Calculations on *CH3C → *CH2C + *H on t-WSi2(112) (tetragonal phase, Si-terminated) with rev-vdW-DF2 (remark: not checked against measurements; the surface itself rearranges) yield a ΔE_rxn (species adsorbed separately) of 0.15 eV. With HSE06-D3(BJ)//r²SCAN+rVV10, we obtain for the reaction MoO2Cl2 → MoOCl2* + O* on Si(100)-(2×1), with one H on each dimer atom (1.18 nm² cell) (remark: not checked against measurements; the path was followed in a higher electronic state) a reaction energy to the adsorbed products relative to the separated reactants (annealed surface) of -1.55 eV. With rev-vdW-DF2, we obtain for the surface reaction CHCHC(CHC)CHC* + O* ⟶ CCHC(CHC)CHC* + OH* on the Ni(111) slab (remark: not checked against measurements) a ΔE_rxn (species adsorbed separately) of 0.22 eV. With r²SCAN+rVV10//rev-vdW-DF2, we obtain for *SiICH3 → *SiCH3 + *I on t-MoSi2(112) (tetragonal phase, Si-terminated) (remark: not checked against measurements; the surface itself rearranges) a ΔE_rxn (species adsorbed separately) of -0.39 eV.